clean W(110) surface versus an a-SiO2 surface with 4.1 OH groups per nm², initial uptake of trichloro(cyclopentadienyl)hafnium after the inhibitor acetic acid (100 Pa; a layer with a one-molecule gap in each cell wherever it stays), precursor supplied at 10 Pa / transition-state theory on r2SCAN+rVV10 (no better than guessing on published processes) (remark: this method missed its lab check on sticking probabilities; first steps on ideal surfaces, not a film's selectivity; one patch of a glass that a learned potential made; the limits are for a further step that takes 1 s or no time; the slab has a lower form; this approach missed its lab check on selectivity; uptake on SiO2 may be too low; uptake on W(110) is rough) / lower limit of log10 of the uptake rate on W(110) over that on SiO2 (150 °C): -32.3 / lower limit of log10 of the uptake rate on W(110) over that on SiO2 (250 °C): -28.8 / upper limit of log10 of the uptake rate on W(110) over that on SiO2 (150 °C): -25.8 / upper limit of log10 of the uptake rate on W(110) over that on SiO2 (250 °C): -21.0